Calculated properties

With r²SCAN, we obtain for a (11-20)-oriented HfTa₃C₂As₂ surface (P3m1, #156) (d_slab = 5.0 Å) a mean density of states in a window of roughly ±0.2 eV centred on EF of 0.485 states/eV per atom. With r²SCAN, we obtain for Ti2CoCu (P4mm) a mean density of states in a window of roughly ±0.2 eV centred on EF of 0.874 states/eV per atom, a Fermi velocity averaged over the Fermi surface of 2.330 10⁵ m/s, a spin polarization near the Fermi level of -33.62 % and a maximum site-projected spin moment of 1.453 μB. Calculations on a (1 0 1)-oriented intermetallic V₅Cr₄Ni surface (P4/mmm, #123) (d_slab = 8.5 Å) with PBEsol yield a mean density of states in a window of roughly ±0.2 eV centred on EF of 1.058 states/eV per atom. Calculations on the (11-20) surface of CoPt3 (R-3m) (4.1 Å film) with r²SCAN yield a mean density of states in a window of roughly ±0.2 eV centred on EF of 0.862 states/eV per atom, a spin polarization near the Fermi level of -62.67 % and a maximum site-projected spin moment of 2.246 μB. With PBEsol, we obtain for a (1 0 0)-oriented intermetallic TiPdNiAu surface (I-4m2, #119) (d_slab = 11.5 Å) a mean density of states in a window of roughly ±0.2 eV centred on EF of 0.707 states/eV per atom. With optB88-vdW, we obtain for the (110) surface of VFe4Pt5 (P4/mmm) (7.6 Å film) (remark: doubtful) a mean density of states in a window of roughly ±0.2 eV centred on EF of 1.173 states/eV per atom, a spin polarization near the Fermi level of -41.00 % and a maximum site-projected spin moment of 3.208 μB. With BLYP, we obtain for the (110) surface of NbMo2 (I4/mmm) (6.7 Å film) a mean density of states in a window of roughly ±0.2 eV centred on EF of 1.058 states/eV per atom. With HSE06, we obtain for a (1 1 0)-oriented Ru₄GeSi₃ surface (P4/mmm, #123) (d_slab = 10.4 Å) a mean density of states in a window of roughly ±0.2 eV centred on EF of 0.274 states/eV per atom. With rev-vdW-DF2, we obtain for the (0 1 0) facet of zirconium palladium silicide ZrPd₂Si₂ (Cmc2₁, #36) (d_slab = 5.6 Å) a mean density of states in a window of roughly ±0.2 eV centred on EF of 0.512 states/eV per atom. With HSE06+D3(BJ), we obtain for Hf2TaSe4Te2 (C2/m) a mean density of states in a window of roughly ±0.2 eV centred on EF of 0.245 states/eV per atom. With vdW-DF3-opt2, we obtain for intermetallic Ta₃Mo (Fm-3m, #225) a mean density of states in a window of roughly ±0.2 eV centred on EF of 1.088 states/eV per atom and a Fermi velocity averaged over the Fermi surface of 6.015 10⁵ m/s. Calculations on a (010)-oriented slab of hafnium zinc silicide Hf₂ZnSi (slab thickness of about 9 Å, indexed in the ordered cell, Zn atoms nearest the surface replaced with Hg) with HSE06 yield a mean density of states in a window of roughly ±0.2 eV centred on EF of 0.641 states/eV per atom. With HSE06, we obtain for a (1 1 0)-oriented intermetallic Ta₈Co surface (I4/mmm, #139) (d_slab = 13.5 Å) a mean density of states in a window of roughly ±0.2 eV centred on EF of 0.672 states/eV per atom. Calculations on the (1 1 0) facet of hafnium zirconium nitride Hf₂Zr₃N₅ (I4/mmm, #139) (d_slab = 9.1 Å) with HISS yield a mean density of states in a window of roughly ±0.2 eV centred on EF of 0.311 states/eV per atom. Calculations on a (11-20)-oriented TaMo₂CN₂ surface (P-6m2, #187) (d_slab = 8.7 Å) with GAM yield a mean density of states in a window of roughly ±0.2 eV centred on EF of 0.439 states/eV per atom. Calculations on the (0 0 1) facet of titanium germanide Ti₂Ge (I4/mmm, #139) (d_slab = 14.3 Å) with r²SCAN yield a mean density of states in a window of roughly ±0.2 eV centred on EF of 1.083 states/eV per atom. Calculations on the (1 0 0) facet of lanthanum zinc rhodium germanide LaZnRhGe₂ (I-4m2, #119) (d_slab = 4.2 Å) with HSE06 (remark: doubtful) yield a mean density of states in a window of roughly ±0.2 eV centred on EF of 0.577 states/eV per atom. Calculations on a (100) film of BaAu2InSn (about 9 Å thick, with Pd for the outermost Au) with r²SCAN (remark: doubtful) yield a mean density of states in a window of roughly ±0.2 eV centred on EF of 0.699 states/eV per atom. With optPBE-vdW, we obtain for Sc₂GeN (P6₃/mmc, #194) a mean density of states in a window of roughly ±0.2 eV centred on EF of 0.302 states/eV per atom. With mBEEF, we obtain for NiTe (R3m) a mean density of states in a window of roughly ±0.2 eV centred on EF of 0.633 states/eV per atom and a Fermi velocity averaged over the Fermi surface of 5.152 10⁵ m/s. With TM, we obtain for the (1 1 0) facet of Pt (platinum) (Fm-3m, #225) (d_slab = 9.7 Å) a mean density of states in a window of roughly ±0.2 eV centred on EF of 1.806 states/eV per atom. With PBEsol, we obtain for a (1 0 1)-oriented intermetallic CaPd₄In₂ surface (I4/mcm, #140) (d_slab = 11.6 Å) a mean density of states in a window of roughly ±0.2 eV centred on EF of 0.463 states/eV per atom. With PBEsol, we obtain for a (110)-oriented slab of intermetallic YAu₂In (~7 Å thick, outermost Au replaced by Ag) a mean density of states in a window of roughly ±0.2 eV centred on EF of 0.606 states/eV per atom. With r²SCAN, we obtain for the gadolinium scandium germanide GdScGe (I4/mmm, #139) a mean density of states in a window of roughly ±0.2 eV centred on EF of 0.455 states/eV per atom, a spin polarization near the Fermi level of 54.59 % and a maximum site-projected spin moment of 7.021 μB.